| crystal | space group | system | functional | remark | result |
|---|---|---|---|---|---|
| Cs2PtF6 | P-3m1 | - | B3LYP | - | theoretical bandgap 5.05 eV |
| CrCo2Ge | P4/mmm | (110) plane strained biaxially by +0.8% | OFR2 | - | magnetic moment per atom 1.00 μ_B/atom |
| CaPtSb2 | P4/nmm | - | SevenNet-0 (machine-learned potential) | without LO-TO splitting | ω_max(Γ) 148 cm^-1 |
| GeSiC | Ima2 | - | GGA-PBEsol | - | electronic density of states near the Fermi level (within about 0.2 eV) 0.396 states/eV per atom |
| C5H10CdN4O4S2 | P212121 | at 6 GPa | PBEsol+D3(BJ) | doubtful | hole conductivity effective mass (directional harmonic mean) 2.696 mₑ |
| AlSeF | C2/m | - | r2SCAN+D3(BJ) | - | volumetric mass density 3.649 g/cm3; average nearest-neighbor distance 1.953 Å; cell parameter along the b axis 3.704 Å; c-axis lattice parameter 5.241 Å; conventional-cell β 112.3 °; average Al-site bond length (first coordination sphere) 1.717 Å |
| La5Y3Sb8 | R-3m | - | DFT-LDA | - | theoretical bandgap 0.00 eV |
| FrRbNaSb | P-3m1 | - | GGA-PBEsol | - | theoretical minimum direct energy gap 0.282 eV |
| Pt4Ni4Ga | I4/mmm | - | HSE06 hybrid DFT | - | V/N 13.4 A^3/atom |
| ZrTeFI | P1 | - | vdW-DF3-opt1 | doubtful: it includes the strain energy of another functional's geometry | energy difference ΔE with respect to the R3m arrangement having 40% dissimilar-atom pairs 10.90 meV/atom |
| Ca2NiAu3Ga4 | P-4m2 | +3.6% biaxial (100) strain at constant perpendicular cell length | MACE-MPA-0 (machine-learned potential) | - | strain energy 21.96 meV/atom; mean in-plane stress (negative in compression) 4.459 GPa |
| VSn2PtS8 | P2/m | -2.4% uniaxial strain along [100] | OFR2 | - | theoretical bandgap 0.00 eV |